When AuBe₂N (No. 164) is calculated with r2SCAN, the volume is 10.5 A^3/atom.